First-principles data

DFT-r2SCAN predicts that an O atom (bonded to 1 In, 1 Ga and 2 Zn; 3.69 Å from the defect) at interstitial H (charge -1; as a hydroxyl; nearest metals In at 2.6 Å, In at 2.6 Å, Ga at 2.7 Å, Ga at 2.8 Å and In at 2.8 Å) in low-density amorphous InGaZnO$_{4}$ (5.24 g/cm³) (remark: not checked against measurements; a learned potential made the glass; metals trap two of the electrons, and in HSE06 such forms are almost never as stable as charge +1; without the cell's charged background, about 0.2 eV higher per unit of positive charge; with the core hole its sign may differ) has an initial-state O 1s core-level binding energy shift relative to the O average in the defect-free film of 0.07 eV and an initial-state oxygen 1s core-electron binding energy minus that of the same atom without the defect of 0.07 eV.